Y4CNS2 [P-3m1, no. 164], neutral vacancy on the nitrogen sublattice (V_N), 32-atom host supercell, chemical potentials taken from the elemental phases; PET-OMat-S (machine-learned potential); ΔEf: 4.29 eV
ZrNiCuZn [F-43m, no. 216], neutral vacancy on the copper sublattice (V_Cu), 32-atom host supercell, chemical potentials taken from the elemental phases; hybrid DFT (HSE06) (remark: doubtful: it includes the strain energy of another functional's geometry); ΔEf: 0.18 eV
GeTe (germanium telluride), neutral vacancy on the tellurium sublattice (V_Te) in a sheet, 32-site supercell, μ_Te at the Te-rich limit; PET-OMAD-S (machine-learned potential); ΔEf: 1.90 eV
CaLa5Au6 [C2/m, no. 12], neutral vacancy on the gold sublattice (V_Au) (next to 6 Au, 2 Ca and 6 La), 24-atom host supercell, chemical potentials taken from the elemental phases; DFT (LDA) (remark: doubtful: it includes the strain energy of another functional's geometry); ΔEf: 1.83 eV
Hf2Zr5NbN8 [P2/m], neutral N vacancy (next to 2 Hf and 4 Zr), 32-atom cell, from the pure elements; r2SCAN+D3(BJ) (remark: doubtful: it includes the strain energy of another functional's geometry); ΔEf: 3.83 eV
TiTaNbIr [F-43m, no. 216], neutral niobium antisite on the tantalum site (Nb_Ta), 32-atom host supercell, chemical potentials taken from the elemental phases; r2SCAN-L (remark: doubtful: it includes the strain energy of another functional's geometry); ΔEf: 0.08 eV
TaMnFeSn [F-43m, no. 216], neutral iron antisite on the tin site (Fe_Sn), 32-atom host supercell, chemical potentials taken from the elemental phases; rev-vdW-DF2 (remark: doubtful: it includes the strain energy of another functional's geometry); ΔEf: 1.30 eV
HfRhSn [P-62c, no. 190], neutral vacancy on the rhodium sublattice (V_Rh) (10-fold site), 36-atom host supercell, chemical potentials taken from the elemental phases; DFT-PBEsol; ΔEf: 2.75 eV
Ti3Pt2NiSi3 [P3m1], neutral Pt vacancy (site 2 of 2), 36-atom cell, from the pure elements; hybrid DFT (HSE06); ΔEf: 3.65 eV
Mg3Rh2NiIn3 [P-62m], neutral In-on-Mg antisite, 27-atom cell, from the pure elements; hybrid DFT (HSE06) (remark: doubtful: it includes the strain energy of another functional's geometry); ΔEf: 0.24 eV
AuCu2SiS4 [I-42m, no. 121], neutral vacancy on the gold sublattice (V_Au), 32-atom host supercell, chemical potentials taken from the elemental phases; AM05 (remark: doubtful: it includes the strain energy of another functional's geometry); ΔEf: 0.26 eV
Ga3PAs2 [P3m1], neutral P-on-Ga antisite (site 2 of 6), 36-atom cell, from the pure elements; PET-OMat-S (machine-learned potential); ΔEf: 2.45 eV